Formula, Case, Functional, Remark, Thermochemical threshold at 0 K [eV]
gas-phase dissociative electron attachment e⁻ + BMe3(PMe3) → BMe2(PMe3) + CH3⁻, -, r2SCAN-D4//ωB97X-D3(BJ), not checked against measurements, 3.36
gas-phase dissociative ionization e⁻ + Hf(NMe2)(OEt) → Hf(NMe2) + OEt⁺ (rearranged) + 2 e⁻, -, CCSD(T)//ωB97X-D3(BJ), not checked against measurements, 11.60
gas-phase dissociative ionization e⁻ + SnH(NMe2)2 → SnH(NMe2) + NMe2⁺ (rearranged) + 2 e⁻, -, CCSD(T)//ωB97X-D3(BJ), not checked against measurements, 6.74
gas-phase dissociative electron capture by Sn(O2CH)2 to give O2CH and the rearranged Sn(O2CH)⁻ anion, -, CCSD(T)//ωB97X-D3(BJ), not checked against measurements, 3.43
the gas-phase dissociative ionization e⁻ + Mg(SiMe3)2 → Mg(SiMe3) + SiMe3⁺ + 2 e⁻, -, r2SCAN-D4//ωB97X-D3(BJ), not checked against measurements, 8.35
gas-phase ion-pair dissociation e⁻ + HfCl3(NCO) → HfCl2(NCO)⁺ + Cl⁻ + e⁻, -, CCSD(T)//ωB97X-D3(BJ), not checked against measurements, 9.30
gas-phase dissociative electron attachment e⁻ + La(NH2)(OEt)2 → La(OEt)2⁻ + NH2, -, B2GP-PLYP-D3(BJ)//ωB97X-D3(BJ), not checked against measurements, 3.18
gas-phase DEA channel Ru(PF3)5 + e⁻ → Ru(PF3)4⁻ + PF3, -, B2GP-PLYP-D3(BJ)//ωB97X-D3(BJ), not checked against measurements, -0.95
gas-phase ion-pair formation e⁻ + VCpF → VF⁺ + Cp⁻ + e⁻, -, CCSD(T)//ωB97X-D3(BJ), not checked against measurements, 10.42
gas-phase dissociative electron attachment e⁻ + Sn(hmds)(OH) → Sn(OH)⁻ + hmds, hmds: bis(trimethylsilyl)amido, B2GP-PLYP-D3(BJ)//ωB97X-D3(BJ), not checked against measurements, 2.92
gas-phase dissociative electron attachment e⁻ + SnCpMe3 → SnCpMe2⁻ + CH3, -, PBE0-D3(BJ)//ωB97X-D3(BJ), not checked against measurements, 0.81
dissociative ionization of gaseous FeH(CO)3 by electron impact to give FeH(CO)2 + CO⁺ + 2 e⁻, -, CCSD(T)//ωB97X-D3(BJ), not checked against measurements; some of this molecule's thresholds have a large triples correction; a ground state's spin is unsure, 15.86